Compound; System; Theory; Remark; Result
a-InGaZnO₄ obtained at a quenching rate of 270 K ps⁻¹; "Ga atom (with a share of the trapped electrons; neighbours O at 1.89, 1.93 and 1.98 Å; nearest metal Zn at 2.56 Å; 1.68 Å from the defect) at an O vacancy (charge 0; the missing O was bonded to 1 In, 1 Ga and 2 Zn; nearest metals Zn at 1.7 Å, Zn at 1.7 Å, Ga at 1.7 Å, In at 2.4 Å and In at 3.4 Å)"; r²SCAN; "such values missed their lab check; a learned potential made the glass; includes a lasting rearrangement of the glass"; "⁷¹Ga quadrupolar coupling constant C_Q 33.3 MHz; asymmetry η_Q of the quadrupole coupling tensor 0.24"
amorphous Ga₂O₃ (a-Ga₂O₃); Ga atom (bonded to 4 O at 1.82 to 1.94 Å), melt-quench model no. 2, without defects; HSE06 on r2SCAN geometries; "such values missed their lab check; a learned potential made the glass"; ⁷¹Ga quadrupolar coupling constant C_Q 23.7 MHz
amorphous In-Ga-Zn oxide (In:Ga:Zn = 4:2:3); "Ga atom (bonded to 4 O; 3.03 Å from the defect) at an O vacancy holding two H (charge 0; as two H on metals; the missing O was bonded to 3 In; nearest metals In at 2.0 Å, In at 2.2 Å, In at 2.3 Å, Ga at 3.0 Å and Zn at 3.1 Å)"; r²SCAN; "such values missed their lab check; a learned potential made the glass"; "⁷¹Ga quadrupolar coupling constant C_Q 8.1 MHz; asymmetry η_Q of the quadrupole coupling tensor 0.67"